First-principles data

amorphous ternary oxide containing indium and gallium in a mole ratio of 1 to 5, Ga atom (neighbours O at 1.81, 1.86, 1.86 and 1.90 Å; H at 2.18 Å; nearest metal Ga at 2.93 Å; 2.18 Å from the defect) at interstitial H (charge 0; as H on metal; nearest metals Ga at 2.2 Å, In at 2.8 Å, Ga at 2.8 Å, Ga at 3.0 Å and Ga at 3.1 Å)
functional: r2SCAN meta-GGA
remark: a learned potential made the glass; the structure isn't a minimum in HSE06; this form is never the stable one in HSE06
site-projected s spin magnetisation (PAW sphere): -0.007 electrons
atomic p spin population (PAW sphere): -0.003 electrons
d spin density integrated over the atom's PAW sphere: 0.012 electrons